DFT results

- t-ZrO₂ (101) slab in vacuum (P42/nmc, 5 cation layers), NH₃ adsorbed on both surfaces at 3 per 45 Å² each, indexed to lattice parameters 3.6, 3.6 and 5.2 Å: r2SCAN+rVV10 (remark: not checked against measurements; it may have no barrier to the lower form; only metastable) mean metal–ligand bond length of surface NH₂ species attached to 1 metal centre 2.19 angstrom, mean Bader charge of surface μ_1-NH₂ -0.65 e, mean metal–ligand bond length of surface NH₃ species attached to 1 metal centre 2.44 angstrom, mean Bader charge of surface μ_1-NH₃ 0.04 e, average bond length of 2-fold coordinated surface O 2.02 angstrom, average q_Bader of surface O bound to 2 cations -1.30 e
- Si(100)-(2×1), with one H on each dimer atom, C atom (in CHF2; bonded to H and 2 F, and to Si of the surface) of reacted CF2 (turned into CHF2 (with H from the slab, on Si)), coverage 0.85 per nm²: HSE06 ΔSCF on r2SCAN+rVV10 geometries (remark: not checked against measurements; other products may be lower) C 1s core-level shift with respect to C bound to 2 F atoms in gaseous CF₂ -5.40 eV
- formation of Si(OH)₂(CH₂SiH₃)(OP(O)(OH)₂) and SiH₃(NH₂) from H₃PO₄ and Si(OH)₂(NHSiH₃)(CH₂SiH₃) in water, in pure water, 1 M undissociated molecules, continuum solvation only: DLPNO-CCSD(T)/CBS//B3LYP-D4 plus ωB97M-V/SMD solvation (remark: checked against only a few measurements) reaction free energy at 25 °C -37.3 kJ mol⁻¹
- α-cristobalite SiO2(101) with 4.9 single silanols per nm², etch step (*O)3Si(SH) + H2O(g) → (*O)3Si(OH) + H2S(g) (H2O replacing SH), 1.63 nm² cell: HSE06-D3(BJ)//r2SCAN+rVV10 with a CCSD(T) cluster correction (remark: r2SCAN+rVV10 missed its lab check on barriers; a higher saddle may lie on the way) Ea (from the adsorbed state) 1.55 eV, transition-state energy relative to the separated reactants 0.82 eV, backward barrier from the surface-bound products 1.68 eV
- surface reaction MoO(OH)Cl₂(ads) → Mo(OH)Cl₂(ads) + O(ads) on the Mo/N-terminated (001) plane of β-Mo₂N: r2SCAN+rVV10//rev-vdW-DF2 (remark: this method puts whole depositions too far uphill) reaction energy E_rxn, non-interacting separate adsorbates 1.09 eV
- Ni(CH3N(CH2)CH2CH(CH3)O) adsorbed on Ni-terminated δ-Ni2Si(100) (axes b < a < c): rev-vdW-DF2 sum of net atomic Bader charges over the adsorbate -0.61 e, ΔΦ (after minus before adsorption) at one adsorbate per 1.05 nm² -1.51 eV, highest harmonic wavenumber of the adsorbate 3105 1/cm
- F on O's site in amorphous Ga-Zn oxide (Ga:Zn = 1:1), at an O site originally bonded to Ga at 1.92 Å, Ga at 1.96 Å, Zn at 2.00 Å, Zn at 2.21 Å: DD-PBE0 (remark: a learned potential made the glass; not checked against measurements; one site in one model) incorporation energy of ½F₂ into the O vacancy (initial charge 0, final charge +1, Fermi energy at the CBM, negative if exothermic) -4.17 eV, incorporation energy of ½F₂ into the O vacancy (initial charge +2, final charge +1, Fermi energy at the CBM, negative if exothermic) -6.05 eV
- AlN(101̄0) passivated with NH₂ on Al and H on N, one on each top-layer atom, reaction N-H* + WF6 → N-WF5* + HF (first ligand exchange), surface supercell of 0.93 nm²: transition-state theory on RPBE//r2SCAN+rVV10 (remark: r2SCAN+rVV10 missed its lab check on barriers; other bonds change too) log10(rate/s⁻¹) per free site from the gas at 1 Torr, 200 °C -8.0, log10(rate/s⁻¹) per free site from the gas at 1 Torr, 300 °C -6.5, log10(rate/s⁻¹) per free site from the gas at 1 Torr, 400 °C -5.4
- C14 HfAl2 (P63/mmc), r2SCAN structure: HSE06 ⟨vF⟩ 4.86 ×10⁵ m/s
- free-standing 2H-MoTe₂ monolayer containing Zr_Mo beside V_Te: rev-vdW-DF2 (remark: such values missed their lab check) trap level Et − Ev (2−/−) 1.04 eV, trap depth Ec − Et (2−/−) 0.07 eV, position of the -1/-2 defect transition level relative to E_vac -4.04 eV
- second transition state in the aqueous cleavage of the Si-Si bond of Si(BH3⁻)(SiH3)(OH)-SiH3 (a cluster model of silicon with boron) by HF, 3 further explicit waters, etchant at 1 mol/L, direct path with no adduct; at this point: 2 H transfers: B3LYP-D4/C-PCM Si-Si bond distance (bond to the leaving group) 4.212 angstrom, imaginary-mode frequency νi (magnitude) 944 1/cm
- antipolar Pbca Hf₀.₅Zr₀.₅O₂ co-doped with 6.25% Gd and 3.12% Si on the cation sublattice and charge-compensated by 1.56% vacancies on the O sublattice, cell and ions relaxed to zero stress, single Zr₁₅Hf₁₄Gd₂SiO₆₃ SQS cell: HSE06 on r2SCAN+rVV10 geometries (remark: not checked against measurements; 4f levels left out) offset of the highest occupied level from that of the polar Pca2_1 phase, aligned at the anions -0.12 eV, CBM relative to the polar Pca21 phase's CBM, anion-aligned 0.11 eV
- Xe + La system (two neutral atoms in free space), pair energy minus the sum of the isolated-atom energies, lowest state found: scalar-relativistic LDA (remark: not checked against measurements) interaction energy ΔE_int at 2.4 Å 2.334 eV, interaction energy ΔE_int at 2.6 Å 0.885 eV, interaction energy ΔE_int at 2.8 Å 0.227 eV, interaction energy ΔE_int at 3 Å -0.042 eV, interaction energy ΔE_int at 3.25 Å -0.134 eV, interaction energy ΔE_int at 3.5 Å -0.134 eV
- amorphous In-Ga-Zn oxide (In:Ga:Zn = 2:1:3), 90 O atoms, defect-free, quenched sample 1: HSE06 on r2SCAN geometries (remark: such values missed their lab check; a learned potential made the glass) average absolute nuclear quadrupole coupling constant C_Q of ¹⁷O across all sites 3.01 MHz, average absolute ¹⁷O NQCC (C_Q) across the 21 sites bonded to 3 metal cations 4.46 MHz, average absolute ¹⁷O NQCC (C_Q) across the 68 sites bonded to 4 metal cations 2.60 MHz
- dissociation of adsorbed MoOCl₄ into adsorbed MoOCl₃ and Cl on Mo/Si-terminated tetragonal MoSi₂(110): harmonic transition-state theory on RPBE//rev-vdW-DF2 (remark: it probably has a faster way to split) 200 °C forward rate constant, log10(k/s⁻¹) 9.3, 300 °C forward rate constant, log10(k/s⁻¹) 9.9, 400 °C forward rate constant, log10(k/s⁻¹) 10.2, 300 °C reverse rate constant per site at unit coverages, log10(k/s⁻¹) 3.4, log10 of the reaction probability per incident gas molecule at 300 °C 0.0
- low-density amorphous structure of InGaZnO₄ at 5.53 grams per cubic centimetre, O atom (of a hydroxyl; neighbours Ga at 2.03 Å (which has 5 O), In at 2.08 Å (4 O); H at 0.981 Å; 0.98 Å from the defect) at interstitial H (charge +1; as a hydroxyl; nearest metals Ga at 2.4 Å, In at 2.7 Å, Ga at 2.8 Å, Zn at 2.9 Å and In at 3.5 Å): r2SCAN ΔSCF (remark: a learned potential made the glass; without the cell's charged background, about 0.2 eV higher per unit of positive charge) oxygen 1s core-level binding energy minus its mean value in the film without defects 2.01 eV
- gaseous tetraethoxozirconium (Zr(OEt)4), C atom (bonded to 2 H, O and C; one of 4 alike), isolated molecule: HSE06 ΔSCF on r2SCAN+rVV10 geometries (remark: its lab check passed, but lacked some of these elements) EB(C 1s) (E_vac = 0, calibrated to one experimental line) 291.83 eV, C 1s core-level shift with respect to C bound to 4 H atoms in gaseous CH₄ 0.99 eV
- layer-ordered wurtzite GaN with Sc on 50% of cation sites, all in every second (0001) cation layer, Ga₂₄Sc₂₄N₄₈ cell at zero stress, uniform ferroelectric switching through the h-BN-like structure: LDA (remark: not checked against measurements) energy barrier for polarization reversal 81.2 meV per formula unit, ΔE(reversed − initial), same dopant site occupancy 0.2 meV per formula unit
- bare Ru(0001), N atom (bonded to 2 H and C, and to Ru of the surface) of intact adsorbed tBuNH2, coverage 0.99 per nm²: PBEsol ΔSCF on r2SCAN+rVV10 geometries (remark: its lab check passed, but had no case like this) N 1s binding energy (referenced to the Fermi level, calibrated to one measured line) 399.52 eV
- GeH(SiH₃)F-H + HO₂⁻ reaction (Ge-H oxidation in water, cluster model of SiGe), stepwise oxidation mechanism, 3 additional explicit waters, etchant concentration 1 mol/L: ωB97M-V/SMD//B3LYP-D4 (remark: this method missed its lab check) relative electronic energy of the pre-reactive complex (separated reactants set to zero) -23.9 kJ mol⁻¹, electronic energy of the adduct intermediate relative to the separated reactants -76.7 kJ mol⁻¹, ΔE_elec of the product complex vs. separated reactants -457.3 kJ mol⁻¹
- the gas-phase reaction CH3CH2C(O)CHCHCCH → CH2C(O)CHCHCCH + CH3: a collision-limit estimate on ωB97M(2)//PBE0-D3(BJ) with Lindemann falloff (remark: not checked against measurements) lg(k_upper / s⁻¹) at 300 °C, 100 Pa of N₂ -13.7
- an adlayer of CH3 on Sc/Si-terminated ScSi(010) (axes c < a < b), 1.16 nm² cell: r2SCAN+rVV10//rev-vdW-DF2 (remark: not checked against measurements; the surface itself rearranges) adsorption energy per adsorbate averaged over the adlayer, 10.3 per square nanometre, negative if bound -1.56 eV, adsorption energy per adsorbate averaged over the adlayer, 11.2 per square nanometre, negative if bound -1.42 eV
- the gas-phase ion-pair formation e⁻ + IrCp(C2H4)2 → Ir(C2H4)2⁺ + Cp⁻ + e⁻: r2SCAN-D4//ωB97X-D3(BJ) (remark: not checked against measurements; a ground state's spin is unsure) thermochemical onset at 0 K 9.35 eV
- wurtzite ZnO(0001) surface hydroxylated with 5.6 OH/nm² at bridging sites, inhibitor layer of butanethiol (bound by BuSH + OH* → C4H9S* + H2O), supercell area of 1.44 nm²: r2SCAN+rVV10 (remark: this method missed its lab check on layers' densities and losses) reaction energy per newly adsorbed molecule as the surface density rises from 0 to 0.7 molecules/nm² -0.76 eV, reaction energy per newly adsorbed molecule as the surface density rises from 0.7 to 1.4 molecules/nm² -0.81 eV, reaction energy per newly adsorbed molecule as the surface density rises from 1.4 to 2.1 molecules/nm² -0.88 eV, reaction energy per newly adsorbed molecule as the surface density rises from 2.1 to 2.8 molecules/nm² -0.83 eV, reaction energy per newly adsorbed molecule as the surface density rises from 2.8 to 3.5 molecules/nm² -0.50 eV, reaction energy per newly adsorbed molecule as the surface density rises from 3.5 to 4.2 molecules/nm² -1.00 eV
- h-boron nitride (P6₃/mmc), Hᵢ defect, Δμi = 0 for all elements, relative to the elemental phases: r2SCAN+rVV10 with HSE06 band edges (remark: not checked against measurements) energy of defect formation with the Fermi level at the gap centre 1.86 eV, defect charge state q (EF at midgap) 1 e
- the reaction CH2NH2* → CH2NH* + H* on Co(0001): r2SCAN+rVV10//rev-vdW-DF2 (remark: the same calculation in rev-vdW-DF2 missed its lab check) activation energy (Ea) relative to the adsorbed reactant state 1.01 eV
- non-crystalline In–Ga–Zn oxide with [In]:[Ga]:[Zn] = 2:2:1, O atom (bonded to 3 Ga; 3.56 Å from the defect) at interstitial H (charge +1; as a hydroxyl; nearest metals Ga at 2.3 Å, Zn at 2.6 Å, Ga at 2.9 Å, In at 3.1 Å and Ga at 3.2 Å): r2SCAN (remark: such values missed their lab check; a learned potential made the glass; includes a lasting rearrangement of the glass) ¹⁷O QCC (C_Q) 5.84 MHz, ηQ 0.34
- surface reaction Al(CH₃)₂Cl(ads) + CoCl₂(ads) → Al(CH₃)₂Cl₂(ads) + CoCl(ads) on Al/Co-terminated CoAl(110): r2SCAN+rVV10//rev-vdW-DF2 (remark: this method puts whole depositions too far uphill; the energy of spin polarization is rev-vdW-DF2's; a bond is so stretched that an adsorbate may be little more than its pieces; a pose with a barely broken bond is lower; the program warned about an electronic state; the slab's lower magnetic state isn't used) reaction energy E_rxn, non-interacting separate adsorbates -0.60 eV
- H⁺ fragment ion production via e⁻ + CF₃SO₃H → CF₃SO₃ + H⁺ + 2e⁻ in the gas phase, parent molecule: trifluoromethanesulfonic acid: ωB97M-V//ωB97X-D3(BJ) (remark: not checked against measurements) thermochemical onset at 0 K 18.15 eV
- Si–O bond cleavage in Si(OH)₃-OSi(OH)₃ (a cluster model of SiO₂) by F⁻ in aqueous solution, 1 further explicit water, etchant at 1 mol/L, associative path: DLPNO-CCSD(T)/CBS//B3LYP-D4 plus ωB97M-V/SMD solvation (remark: this method missed its lab check; with so few waters the separated reactants lie too high, so the etchant seems too reactive) free energy of the pre-reaction complex with respect to the isolated reactants at 25 °C -36.3 kJ mol⁻¹, G_rel of the 1st TS (forming Si–F bond, 25 °C, zero at separated reactants) -9.3 kJ mol⁻¹, Gibbs energy of the addition intermediate at 25 °C measured from the isolated reactants -29.0 kJ mol⁻¹, G(TS2) − G(separated reactants) for the Si–O bond-breaking step at 25 °C 7.6 kJ mol⁻¹, relative Gibbs energy of the post-reaction complex (25 °C, separated reactants as zero) -14.1 kJ mol⁻¹
- gas-phase dissociative electron attachment e⁻ + WO2(OMe) → WO2⁻ + OCH3: B2GP-PLYP-D3(BJ)//ωB97X-D3(BJ) (remark: not checked against measurements; spin-contaminated) thermochemical onset at 0 K 3.02 eV
- rutile TiO₂/SnO₂ (100) superlattice, stacking: 3/1 cation planes, applied stress: none, space group: P2/m, reference axes: ideal rutile cell: LDA (remark: not checked against measurements; functionals disagree on whether it's polar; undoped rutile TiO2 comes out much too soft) ionic dipole moment per unit volume from formal charges 0.0 μC cm⁻²